First-principles data

Pd2Si (P-62m) (stoichiometric crystal) was studied in r2SCAN + transition-state theory with r2SCAN vibrations (remark: this method missed its lab check on diffusion in compounds; the vibrations may not be converged with the k-points; the crystal distorts easily, so it may depend on the cell; may be far off, as the crystal is nearly unstable; a lower path may exist), where its log10 of the mass-transport (non-tracer) diffusion coefficient of Si along the c axis in cm²/s at 100 °C equals -16.2, its log10 of the mass-transport (non-tracer) diffusion coefficient of Si along the c axis in cm²/s at 300 °C equals -13.1, its log10 of the mass-transport (non-tracer) diffusion coefficient of Si along the c axis in cm²/s at 400 °C equals -12.5 and its D0,c(Si), net-transport diffusivity, not tracer equals 5e-09 cm²/s.